Relaxed structures from a DFT study of interstitial H near the interface of SiO2 on relaxed Si0.25Ge0.75(001)

They can include metastable forms and reference structures, such as a clean host or a free molecule. Learned potentials proposed many of the starting structures, and made any amorphous part.

A periodic cell (Ge70H5O72Si66, net moment 1 μB), relaxed in HSE06:
213
Lattice="11.2212 0 0 0 11.2212 0 0.0683 0.5976 30.4881" pbc="T T T"
O 10.586 5.558 0.114
O 11.144 0.323 0.37
O 3.587 11.124 0.448
Ge 6.682 1.172 0.499
Ge 1.676 7.423 0.489
O 5.376 9.298 0.467
Si 4.803 4.825 0.728
Si 6.685 6.381 0.741
Si 0.974 1.494 0.818
Si 10.092 10.379 0.835
Si 9.64 4.497 0.899
Si 5.886 8.372 1.722
Si 2.769 0.383 1.817
Ge 5.68 2.935 1.93
Ge 2.911 5.818 1.878
Ge 8.347 0.191 2.036
Ge 0.109 8.648 1.965
Ge 11.055 3.041 2.122
Ge 8.32 5.756 2.333
Ge 4.179 1.609 3.33
Ge 1.465 4.41 3.339
Ge 4.303 7.269 3.287
Ge 7.055 9.82 3.325
Ge 1.591 10.034 3.315
Ge 9.871 7.28 3.426
Ge 9.711 1.599 3.525
Ge 7.02 4.191 3.59
Ge 0.044 0.139 4.746
Si 2.923 8.63 4.745
Ge 5.592 11.308 4.685
Si 2.836 3.01 4.759
Ge 5.575 5.748 4.787
Ge 0.037 5.789 4.78
Si 8.485 8.616 4.828
Si 8.442 2.944 4.996
Ge 1.443 1.599 6.132
Ge 1.481 7.23 6.122
Ge 7.069 7.169 6.141
Ge 6.999 1.488 6.189
Si 4.182 4.367 6.171
Si 9.867 4.385 6.203
Si 4.237 9.977 6.156
Si 9.863 9.984 6.17
Ge 2.852 0.161 7.543
Ge 5.593 2.964 7.55
Ge 5.64 8.597 7.536
Ge 0.036 2.987 7.567
Ge 2.828 5.777 7.56
Ge 8.466 5.768 7.577
Ge 0.034 8.6 7.558
Ge 8.47 11.348 7.578
Ge 4.209 1.583 9.01
Ge 9.847 1.579 8.99
Ge 7.056 4.335 8.981
Ge 1.446 4.364 9.002
Ge 4.23 7.2 8.972
Ge 9.837 7.201 9.003
Ge 1.46 9.977 8.998
Ge 7.06 9.953 8.996
Si 2.849 2.999 10.397
Si 8.476 2.973 10.378
Ge 11.221 5.743 10.398
Ge 5.616 5.756 10.371
Si 2.863 8.589 10.387
Si 8.44 8.59 10.391
Ge 0.031 11.379 10.41
Ge 5.644 11.379 10.398
Si 4.244 9.964 11.749
Si 9.813 9.964 11.733
Ge 1.469 1.614 11.794
Ge 7.089 1.601 11.781
Si 9.825 4.332 11.77
Si 4.218 4.371 11.76
Ge 1.458 7.16 11.751
Ge 7.034 7.184 11.765
Ge 5.662 3.057 13.149
Ge 8.429 5.726 13.136
Ge 11.186 8.547 13.079
Ge 2.915 11.387 13.145
Ge 11.245 3.014 13.209
Ge 2.832 5.719 13.196
Ge 5.59 8.576 13.183
Ge 8.49 11.367 13.174
Ge 1.398 9.959 14.41
Ge 9.839 7.094 14.544
Ge 4.348 1.609 14.569
Ge 9.845 1.603 14.624
Ge 4.141 7.192 14.631
Ge 7.092 9.923 14.571
Ge 1.452 4.348 14.718
Ge 7.005 4.46 14.672
Si 8.515 8.53 15.924
Si 2.663 8.599 15.914
Ge 0.092 11.352 15.935
Si 2.89 2.875 16.027
Si 8.434 3.02 15.976
Ge 5.765 11.372 15.988
Ge 11.243 5.822 16.124
Ge 5.575 5.92 16.127
Ge 3.775 10.378 17.017
Si 2.05 0.868 17.107
Si 10.317 9.523 17.095
Si 7.221 1.559 17.335
Si 0.831 7.841 17.25
Si 4.272 4.297 17.359
Si 7.073 7.381 17.418
Ge 9.917 4.201 17.473
H 10.937 3.155 17.949
O 8.417 0.92 18.293
O 7.76 6.263 18.366
Si 5.545 2.671 18.525
O 3.309 5.087 18.472
O 6.506 8.534 18.455
H 3.976 10.021 18.488
O 9.901 9.965 18.629
O 1.863 0.824 18.765
O 4.366 1.606 18.944
O 1.011 7.71 18.899
Si 8.89 5.487 19.216
Si 9.014 11.093 19.371
O 0.907 5.223 19.626
Si 2.936 1.599 19.698
Si 2.4 4.639 19.734
O 2.3 3.059 19.829
O 9.948 6.59 19.774
O 6.198 3.183 19.914
Si 6.667 9.156 19.943
Si 0.327 6.697 19.961
O 7.719 10.373 20.025
O 9.967 0.616 20.471
O 8.152 4.808 20.497
O 5.222 9.692 20.47
Si 6.703 4.266 20.976
O 5.596 5.442 21.035
O 7.156 8.017 21.001
O 3.002 5.145 21.13
O 3.195 1.019 21.165
O 3.986 7.526 21.282
O 0.669 7.13 21.473
Si 4.235 5.988 21.696
Si 4.436 9.012 21.721
Si 10.572 11.477 21.941
O 3.146 9.858 22.169
O 10.089 9.96 22.177
O 0.962 11.481 22.166
O 6.83 3.504 22.379
Si 2.568 11.367 22.357
Si 6.944 8.017 22.608
O 5.553 8.822 22.906
O 9.919 1.244 23.033
Si 0.501 6.874 23.054
O 6.892 6.507 23.165
O 4.222 5.812 23.301
O 11.004 5.465 23.372
O 8.161 8.702 23.367
Si 9.687 9.141 23.494
O 10.753 7.975 23.702
O 3.104 0.669 23.79
O 1.924 6.943 23.795
Si 6.562 3.062 23.901
O 5.192 2.238 24.071
O 7.716 2.022 24.325
Si 9.323 1.953 24.353
O 9.867 3.447 24.392
Si 3.212 6.27 24.48
Si 10.131 4.994 24.647
Si 7.168 5.934 24.657
H 2.188 9.393 24.75
O 6.56 4.433 24.783
O 8.766 5.835 24.829
O 9.707 10.046 24.794
Si 4.085 1.377 24.869
O 2.817 4.975 25.34
O 3.931 7.353 25.433
O 9.76 1.202 25.717
O 3.197 2.415 25.718
O 6.524 6.992 25.712
O 4.755 11.561 25.935
O 10.968 5.176 26.008
Si 10.212 10.907 26.017
O 0.603 10.827 26.145
Si 3.228 3.858 26.417
Si 5.179 7.581 26.436
O 5.191 9.146 26.865
O 4.661 4.174 27.087
Si 4.501 10.58 27.215
O 9.572 10.285 27.365
O 2.895 10.456 27.392
Si 1.416 11.05 27.529
O 2.191 3.852 27.628
Si 10.729 5.1 27.594
O 5.002 6.7 27.781
O 1.326 1.395 27.855
O 9.227 5.598 27.955
O 10.945 3.579 28.148
Si 5.241 5.158 28.223
O 6.804 4.763 28.344
O 0.578 6.114 28.275
Si 1.175 2.891 28.406
O 5.045 11.156 28.65
Si 10.293 9.755 28.709
O 0.629 10.233 28.683
O 10.337 8.161 28.896
Si 8.071 5.44 29.071
Si 0.179 7.086 29.511
H 7.44 2.322 29.744
O 4.528 4.976 29.66
O 7.53 6.833 29.745
O 9.494 10.402 29.946
O 1.55 2.874 29.968
O 8.673 4.486 30.253
Si 5.105 11.335 30.286
H 2.749 9.037 30.438

A periodic cell (Ge70H5O72Si66, charge -1), relaxed in HSE06:
213
Lattice="11.2212 0 0 0 11.2212 0 0.0683 0.5976 30.4881" pbc="T T T"
O 10.561 5.613 0.14
O 11.142 0.322 0.381
Ge 6.681 1.176 0.509
Ge 1.675 7.43 0.496
O 5.385 9.303 0.478
O 3.594 11.12 0.466
Si 4.807 4.842 0.722
Si 0.98 1.491 0.805
Si 6.696 6.385 0.751
Si 10.087 10.372 0.817
Si 9.646 4.514 0.91
Si 5.891 8.374 1.729
Si 2.766 0.382 1.823
Ge 5.671 2.941 1.926
Ge 2.912 5.822 1.881
Ge 8.349 0.186 2.032
Ge 0.1 8.648 1.966
Ge 11.066 3.044 2.111
Ge 8.315 5.75 2.354
Ge 4.175 1.61 3.334
Ge 1.468 4.409 3.343
Ge 4.303 7.268 3.294
Ge 7.056 9.82 3.333
Ge 1.581 10.032 3.32
Ge 9.868 7.279 3.435
Ge 9.715 1.599 3.516
Ge 7.007 4.184 3.599
Si 2.914 8.624 4.75
Ge 5.587 11.304 4.689
Ge 0.036 0.137 4.751
Si 2.831 3.005 4.767
Ge 5.567 5.742 4.798
Ge 0.033 5.782 4.784
Si 8.479 8.611 4.838
Si 8.437 2.933 4.994
Ge 1.437 1.591 6.141
Ge 1.475 7.22 6.13
Ge 6.994 1.479 6.194
Si 4.175 4.358 6.184
Si 9.859 4.375 6.205
Ge 7.063 7.161 6.151
Si 4.229 9.97 6.16
Si 9.857 9.978 6.179
Ge 5.628 8.585 7.543
Ge 2.843 0.148 7.553
Ge 5.585 2.949 7.561
Ge 0.023 2.976 7.575
Ge 2.815 5.763 7.571
Ge 8.457 5.753 7.585
Ge 0.025 8.586 7.567
Ge 8.457 11.335 7.587
Ge 4.199 1.565 9.024
Ge 9.834 1.565 8.998
Ge 1.431 4.35 9.014
Ge 7.048 4.319 8.992
Ge 4.219 7.185 8.98
Ge 9.829 7.184 9.015
Ge 7.048 9.939 9.006
Ge 1.451 9.961 9.009
Si 2.831 2.98 10.408
Si 8.463 2.954 10.393
Ge 5.602 5.736 10.379
Ge 11.208 5.724 10.418
Si 2.852 8.568 10.398
Si 8.425 8.571 10.4
Ge 5.631 11.356 10.415
Ge 11.234 11.36 10.417
Si 9.798 9.943 11.743
Ge 1.444 1.593 11.804
Ge 7.076 1.579 11.797
Si 4.203 4.349 11.77
Si 9.81 4.308 11.792
Ge 1.449 7.14 11.769
Ge 7.018 7.163 11.773
Si 4.229 9.936 11.768
Ge 8.406 5.704 13.149
Ge 11.174 8.529 13.092
Ge 2.886 11.362 13.148
Ge 5.639 3.028 13.16
Ge 11.224 2.982 13.237
Ge 2.82 5.692 13.216
Ge 5.574 8.539 13.206
Ge 8.476 11.341 13.192
Ge 1.379 9.942 14.432
Ge 9.827 7.07 14.548
Ge 4.308 1.58 14.569
Ge 7.078 9.893 14.585
Ge 9.824 1.568 14.661
Ge 1.446 4.312 14.74
Ge 6.978 4.435 14.679
Ge 4.131 7.151 14.667
Si 8.509 8.502 15.935
Si 2.645 8.575 15.925
Si 8.388 2.994 15.988
Ge 0.089 11.328 15.978
Ge 5.712 11.338 15.971
Si 2.88 2.836 16.06
Ge 11.22 5.783 16.122
Ge 5.547 5.85 16.172
Ge 3.746 10.352 17.045
Si 10.31 9.488 17.129
Si 2.039 0.855 17.181
Si 7.149 1.516 17.316
Si 0.821 7.787 17.254
Si 4.268 4.203 17.444
Si 7.066 7.325 17.405
Ge 9.898 4.158 17.475
H 10.928 3.105 17.913
O 8.391 0.808 18.137
O 7.793 6.246 18.365
O 6.456 8.482 18.393
H 3.988 9.979 18.501
Si 5.513 2.558 18.629
O 3.295 4.955 18.558
O 9.902 9.939 18.658
O 1.836 0.817 18.812
O 1.042 7.602 18.881
O 4.326 1.53 19.058
Si 8.903 5.453 19.226
Si 8.95 11.075 19.322
O 0.92 5.122 19.691
O 9.985 6.529 19.782
Si 2.903 1.453 19.886
Si 2.409 4.523 19.854
Si 6.616 9.114 19.883
O 7.647 10.348 19.932
O 2.337 2.956 20.035
O 6.25 3.072 19.975
Si 0.367 6.616 19.976
O 9.772 0.719 20.405
O 5.187 9.647 20.406
O 8.165 4.76 20.488
O 7.16 7.981 20.917
Si 6.744 4.185 21.02
O 5.614 5.329 21.084
O 3.013 5.126 21.208
O 3.186 0.733 21.253
O 4.093 7.47 21.251
O 0.729 7.111 21.456
Si 4.278 5.955 21.73
Si 4.434 8.996 21.704
Si 10.534 0.443 21.832
O 0.881 0.708 21.816
O 10.205 10.101 22.121
O 3.133 9.725 22.19
O 6.947 3.478 22.44
Si 7 8.057 22.534
Si 2.32 11.188 22.536
O 5.617 8.849 22.848
O 9.78 1.32 22.975
Si 0.559 6.937 23.048
O 6.975 6.564 23.145
O 8.246 8.785 23.195
O 4.268 5.842 23.343
O 11.068 5.53 23.4
Si 9.762 9.247 23.393
H 1.415 10.46 23.478
O 10.793 8.051 23.624
O 3.196 0.723 23.768
O 1.97 7.017 23.81
Si 6.614 3.117 23.977
O 5.236 2.333 24.143
Si 9.352 2.007 24.357
O 9.919 3.498 24.388
O 7.752 2.107 24.502
Si 3.247 6.332 24.497
Si 7.229 6.013 24.644
Si 10.181 5.042 24.651
O 6.603 4.527 24.797
O 8.824 5.897 24.842
O 9.705 10.069 24.755
Si 4.101 1.422 24.851
O 2.825 5.054 25.377
O 3.975 7.413 25.449
O 9.893 1.229 25.674
O 3.207 2.465 25.716
O 6.585 7.081 25.695
O 11.002 5.203 26.03
Si 10.273 10.913 25.961
O 4.785 11.639 25.969
O 0.656 10.767 26.127
Si 3.241 3.898 26.411
Si 5.238 7.643 26.426
O 5.249 9.202 26.874
O 4.673 4.22 27.089
Si 4.537 10.629 27.207
O 9.614 10.319 27.328
O 2.937 10.462 27.409
Si 1.451 11.043 27.503
O 2.21 3.869 27.638
Si 10.751 5.099 27.605
O 1.339 1.394 27.815
O 5.077 6.749 27.773
O 9.249 5.601 27.975
O 10.961 3.575 28.151
Si 5.264 5.202 28.211
O 0.593 6.102 28.318
Si 1.197 2.884 28.381
O 6.817 4.771 28.366
Si 10.321 9.781 28.671
O 0.658 10.252 28.681
O 5.067 11.185 28.667
O 10.359 8.183 28.869
Si 8.088 5.445 29.08
Si 0.174 7.105 29.516
O 4.536 5.033 29.649
H 7.442 2.331 29.758
O 7.552 6.839 29.765
O 9.508 10.41 29.917
O 1.565 2.846 29.95
O 8.687 4.49 30.267
Si 5.111 11.34 30.293
H 2.753 9.049 30.464

A periodic cell (Ge140H9O144Si132, charge +1), relaxed in HSE06:
425
Lattice="11.2212 11.2212 0 -11.2212 11.2212 0 0.0683 0.5976 30.4881" pbc="T T T"
O -0.645 5.566 0.114
O -0.66 16.807 0.105
O -0.086 0.313 0.361
O -0.076 11.53 0.36
Ge 1.677 7.42 0.498
O -5.833 9.295 0.46
O 5.393 9.291 0.461
O -7.631 11.114 0.459
O 3.592 11.108 0.463
Ge -4.538 12.397 0.498
Ge 6.686 12.4 0.505
Ge 1.677 18.649 0.502
Si 4.817 4.841 0.738
Si -4.529 6.384 0.743
Si 4.801 16.053 0.722
Si 0.976 1.477 0.799
Si -1.13 10.369 0.83
Si 10.087 10.37 0.839
Si 0.983 12.695 0.805
Si -4.517 17.615 0.753
Si -1.582 4.495 0.898
Si -1.581 15.726 0.892
Si -5.331 8.374 1.723
Si 5.892 8.378 1.734
Si -8.457 11.598 1.821
Si 2.767 11.592 1.828
Ge 2.913 5.815 1.882
Ge -5.546 14.157 1.928
Ge 5.67 14.16 1.927
Ge 2.91 17.036 1.879
Ge 0.102 8.641 1.967
Ge -2.872 11.413 2.029
Ge 8.348 11.415 2.037
Ge 0.104 19.866 1.973
Ge -0.155 3.038 2.098
Ge -0.156 14.261 2.091
Ge -2.899 5.752 2.332
Ge -2.89 16.975 2.338
Ge 1.462 4.402 3.334
Ge -6.926 7.275 3.282
Ge 4.295 7.277 3.286
Ge -4.159 9.821 3.322
Ge 7.062 9.825 3.33
Ge -9.633 10.029 3.319
Ge 1.585 10.023 3.318
Ge -7.053 12.837 3.327
Ge 4.17 12.835 3.329
Ge 1.46 15.625 3.332
Ge -1.359 7.277 3.429
Ge -1.354 18.502 3.435
Ge -1.506 1.609 3.513
Ge -1.508 12.831 3.505
Ge -4.202 15.414 3.585
Ge 7.017 15.413 3.584
Ge 0.043 0.145 4.742
Ge -5.628 11.313 4.679
Ge 5.593 11.315 4.685
Ge 0.041 11.367 4.737
Si 2.831 3.011 4.765
Ge -5.648 5.757 4.781
Ge 0.035 5.785 4.776
Ge 5.574 5.758 4.782
Si -8.305 8.627 4.753
Si -2.742 8.615 4.835
Si 2.914 8.626 4.756
Si 8.48 8.616 4.839
Si 2.83 14.232 4.764
Ge 0.037 17.007 4.779
Si -2.78 2.944 4.989
Si -2.778 14.164 4.988
Ge 1.439 1.597 6.137
Ge -4.158 7.168 6.147
Ge 1.475 7.224 6.127
Ge 1.438 12.817 6.134
Ge -4.158 18.389 6.149
Ge 1.478 18.447 6.127
Si -1.357 4.384 6.199
Si 4.182 4.374 6.166
Si -6.985 9.981 6.15
Si -1.357 9.988 6.163
Si 4.235 9.98 6.152
Si 9.866 9.989 6.167
Ge -4.222 12.709 6.186
Ge 7 12.71 6.189
Si -1.357 15.604 6.199
Si 4.182 15.595 6.165
Ge -5.588 8.599 7.539
Ge 5.633 8.599 7.54
Ge -8.37 11.38 7.547
Ge 2.851 11.38 7.547
Ge -5.63 14.189 7.547
Ge 5.592 14.19 7.549
Ge 0.03 2.987 7.571
Ge -2.757 5.764 7.58
Ge 2.826 5.773 7.565
Ge 0.028 8.6 7.56
Ge -2.751 11.345 7.577
Ge 8.471 11.347 7.58
Ge 0.031 14.207 7.569
Ge -2.758 16.985 7.58
Ge 2.828 16.995 7.564
Ge 0.029 19.822 7.561
Ge -1.38 1.581 8.992
Ge 1.443 4.36 9.003
Ge -6.997 7.201 8.974
Ge -1.389 7.202 9.004
Ge 4.223 7.201 8.973
Ge -9.763 9.974 8.999
Ge -4.16 9.951 8.994
Ge 1.458 9.973 8.998
Ge 7.06 9.952 8.994
Ge -7.016 12.808 9.008
Ge -1.381 12.801 8.989
Ge 4.205 12.808 9.007
Ge -4.167 15.553 8.983
Ge 1.445 15.581 9.001
Ge 7.055 15.553 8.984
Ge -1.39 18.424 9.004
Ge -0.002 5.743 10.401
Si -2.788 8.587 10.4
Si 2.857 8.584 10.394
Ge -5.577 11.381 10.395
Ge 0.028 11.379 10.408
Ge 5.645 11.383 10.395
Si -8.378 14.217 10.405
Si -2.752 14.19 10.386
Si 2.845 14.217 10.404
Si 8.471 14.19 10.389
Ge -5.61 16.978 10.371
Ge -0.001 16.964 10.396
Ge 5.615 16.979 10.373
Si -2.789 19.81 10.398
Si 2.856 19.805 10.394
Ge 0.028 22.601 10.411
Si -6.977 9.963 11.744
Si -1.409 9.964 11.732
Si 4.244 9.966 11.743
Si -1.413 21.188 11.734
Si -1.398 4.332 11.776
Ge -4.193 7.179 11.774
Ge 1.454 7.154 11.759
Ge -9.762 12.832 11.801
Ge -4.138 12.818 11.787
Ge 1.458 12.833 11.796
Ge 7.084 12.818 11.791
Si -7.007 15.594 11.761
Si -1.397 15.553 11.769
Si 4.217 15.593 11.76
Ge -4.195 18.402 11.769
Ge 1.452 18.375 11.757
Ge -2.797 5.721 13.149
Ge -0.038 8.547 13.084
Ge -8.311 11.379 13.143
Ge 2.912 11.384 13.14
Ge -2.798 16.944 13.138
Ge -0.044 19.766 13.083
Ge 0.019 3.011 13.223
Ge 2.828 5.714 13.208
Ge -5.637 8.577 13.188
Ge 5.583 8.577 13.187
Ge -2.732 11.362 13.177
Ge 8.488 11.364 13.185
Ge 0.016 14.232 13.216
Ge -5.569 14.275 13.155
Ge 5.659 14.281 13.159
Ge 2.831 16.936 13.201
Ge 1.4 9.96 14.41
Ge 1.396 21.172 14.41
Ge -1.382 7.092 14.548
Ge -1.393 18.313 14.546
Ge 4.13 7.201 14.635
Ge -4.126 9.916 14.571
Ge 7.088 9.916 14.576
Ge -6.88 12.819 14.569
Ge -1.38 12.818 14.63
Ge 4.339 12.827 14.566
Ge 9.843 12.82 14.638
Ge 4.133 18.416 14.633
Ge 1.452 4.34 14.731
Ge 1.45 15.564 14.716
Ge -4.22 15.676 14.671
Ge 7 15.678 14.689
Si -2.709 8.525 15.93
Si 2.654 8.605 15.926
Ge 0.096 11.347 15.937
Si -2.719 19.744 15.94
Si 2.654 19.817 15.921
Ge 0.092 22.557 15.937
Ge -5.459 11.362 15.986
Ge 5.757 11.37 15.985
Si -8.328 14.08 16.035
Si 2.895 14.1 16.028
Si -2.799 14.235 15.981
Si 8.431 14.238 15.998
Ge 0.013 5.817 16.133
Ge 5.564 5.918 16.128
Ge 0.013 17.038 16.118
Ge 5.563 17.151 16.143
Ge -7.442 10.367 17.021
Ge 3.763 10.391 17.024
Si -0.905 9.519 17.098
Si -9.17 12.066 17.107
Si 2.046 12.106 17.11
Si -0.907 20.728 17.1
Si 0.821 7.837 17.256
Si -4.009 12.773 17.338
Si 7.206 12.773 17.337
Si 0.822 19.045 17.254
Si -4.158 7.394 17.425
Si 7.05 7.374 17.428
Si -6.949 15.509 17.363
Si 4.263 15.52 17.375
Ge -1.314 4.211 17.496
Ge -1.313 15.423 17.465
H -0.299 3.168 17.988
H -0.301 14.385 17.97
O -2.806 12.145 18.297
O 8.377 12.114 18.32
O -3.464 6.291 18.388
O -3.481 17.507 18.411
O 3.29 5.077 18.466
O 6.459 8.523 18.487
O -4.722 8.558 18.455
H -7.247 10.016 18.493
H 3.954 10.04 18.502
Si -5.681 13.88 18.538
Si 5.548 13.902 18.528
O 3.283 16.262 18.506
O -1.317 9.966 18.633
O -1.333 21.167 18.638
O -9.363 11.996 18.768
O 1.854 12.079 18.771
O 1.018 7.716 18.911
O 1.008 18.903 18.905
O -6.873 12.827 18.952
O 4.365 12.845 18.968
Si -2.336 5.512 19.233
Si -2.332 16.704 19.209
Si -2.204 11.095 19.369
Si 9.012 11.078 19.377
O 0.892 5.23 19.643
Si 2.366 4.607 19.706
Si -8.309 12.802 19.691
Si 2.938 12.815 19.718
O 0.887 16.417 19.663
O 2.239 3.031 19.785
O -1.273 6.61 19.805
Si 2.384 15.843 19.783
O -1.282 17.804 19.797
Si -4.555 9.17 19.944
Si 6.66 9.153 19.95
O 6.221 14.409 19.91
Si 0.327 6.711 19.973
O -3.493 10.378 20.038
O 2.313 14.264 19.961
O -5.036 14.363 19.95
Si 0.322 17.903 19.973
O 7.732 10.333 20.069
O -3.074 4.837 20.517
O -5.991 9.72 20.484
O -1.246 11.844 20.466
O 9.965 11.826 20.471
O -3.062 16.009 20.493
O 5.238 9.705 20.565
O -4.075 8.016 20.991
O 7.069 7.99 21.034
Si -4.499 15.455 20.98
Si 6.704 15.492 20.982
O -5.599 16.651 21.035
O 3.005 5.072 21.109
O 3.216 12.139 21.15
O 5.573 16.643 21.055
O 3.97 7.476 21.239
O -8.049 12.258 21.174
O 2.973 16.41 21.16
O 4.005 18.767 21.28
O 0.705 7.143 21.483
O 0.662 18.363 21.481
Si 4.316 8.974 21.644
Si 4.229 5.918 21.652
Si -6.77 9.028 21.732
Si 4.227 17.229 21.711
Si -0.659 11.478 21.936
Si 10.572 11.475 21.94
O 3.093 9.8 22.223
O -8.062 9.866 22.193
O -1.128 9.958 22.166
O -10.265 11.453 22.175
O 0.956 11.486 22.188
O -1.158 21.184 22.186
Si -8.655 11.369 22.363
Si 2.551 11.358 22.375
O 6.851 14.715 22.378
O -4.357 14.75 22.413
Si 7.003 7.926 22.619
Si -4.273 8.007 22.599
O -5.65 8.83 22.913
O 5.455 8.701 22.978
O -1.312 12.462 23.027
O 9.922 12.469 23.025
Si 0.531 6.91 23.067
Si 0.505 18.114 23.062
O -4.336 6.496 23.152
O -4.324 17.691 23.227
O 4.213 5.791 23.261
O 4.202 17.079 23.318
O -0.164 5.497 23.4
O -3.036 8.661 23.352
O 8.11 8.748 23.368
O -0.157 16.68 23.391
Si -1.529 9.146 23.488
Si -1.551 20.377 23.505
O -0.426 8.014 23.718
O -0.539 19.167 23.689
O 1.97 7.017 23.803
H 5.017 8.4 23.819
O -8.129 11.9 23.798
O 3.13 11.856 23.798
O 1.913 18.254 23.824
Si -4.634 14.273 23.923
Si 6.585 14.283 23.9
O 5.229 13.426 24.049
O -6.002 13.447 24.052
O 7.748 13.259 24.346
O -1.311 3.458 24.369
Si -1.866 13.167 24.366
Si 9.355 13.19 24.351
O -3.473 13.252 24.363
O -1.302 14.654 24.389
Si 3.268 6.342 24.452
Si 3.198 17.55 24.496
Si -1.071 5.006 24.649
Si -4.051 5.935 24.648
Si -1.025 16.192 24.66
Si -3.996 17.113 24.725
O -2.448 5.831 24.807
O -1.544 10.065 24.776
O -4.648 15.638 24.833
O 6.561 15.654 24.779
O -2.404 17.028 24.828
O -1.555 21.262 24.81
Si -7.151 12.641 24.855
Si 4.106 12.609 24.865
O 4.153 7.531 25.172
O 2.79 16.248 25.345
O 3.931 18.624 25.445
O 2.94 5.174 25.48
O -8.045 13.763 25.592
O -4.693 7.003 25.694
O -1.401 12.42 25.72
O 9.813 12.43 25.703
O 3.226 13.681 25.672
O -4.603 18.224 25.755
O 4.763 11.565 25.937
O -0.245 5.182 26.015
Si -0.987 10.888 26.005
Si 10.225 10.905 26.016
O -6.512 11.642 25.969
O -0.216 16.381 26.029
O 0.627 10.757 26.109
O 0.614 21.988 26.116
Si 3.251 3.903 26.43
Si -6.023 7.619 26.428
Si 5.244 7.608 26.414
Si 3.228 15.116 26.399
O -5.993 9.193 26.83
O 5.244 9.16 26.869
O -6.536 15.307 27.138
O 4.655 15.451 27.067
Si -6.719 10.602 27.214
Si 4.517 10.591 27.227
O -1.629 10.276 27.354
O 9.577 10.31 27.37
O -8.321 10.419 27.375
O 2.914 10.42 27.361
Si -9.794 11.03 27.498
Si 1.43 11.019 27.496
O 2.18 3.858 27.604
Si -0.489 5.087 27.602
O 2.194 15.053 27.608
Si -0.467 16.306 27.616
O 4.891 6.654 27.651
O -9.868 12.612 27.765
O 1.338 12.594 27.784
O 5.026 17.968 27.78
O -1.99 5.588 27.954
O -1.97 16.823 27.954
O -0.276 3.556 28.128
O -0.265 14.779 28.155
Si -5.982 16.375 28.209
Si 5.244 16.419 28.215
O 0.588 6.088 28.289
O 6.801 16.002 28.336
O -4.405 16.061 28.298
O 0.605 17.314 28.298
Si 1.179 2.867 28.37
Si 1.188 14.077 28.382
Si -0.911 9.745 28.701
O 0.647 10.227 28.667
O -6.188 11.167 28.652
O 5.043 11.162 28.657
Si -0.915 20.983 28.707
O 0.634 21.483 28.679
O -0.851 19.385 28.849
O -0.863 8.15 28.871
Si -3.149 5.444 29.071
Si -3.137 16.698 29.065
Si 0.188 7.078 29.513
Si 0.192 18.313 29.51
O 4.523 16.229 29.646
O -3.683 6.839 29.744
H 7.433 13.542 29.739
H -3.789 13.552 29.739
O -6.674 16.253 29.654
O -3.688 18.087 29.74
O 1.559 2.821 29.928
O -1.714 10.387 29.935
O 1.579 14.033 29.937
O 9.498 10.376 29.951
O -2.563 15.728 30.246
O -2.551 4.485 30.251
Si -6.115 11.335 30.291
Si 5.113 11.336 30.303
H 2.748 9.033 30.435
H 2.747 20.263 30.442
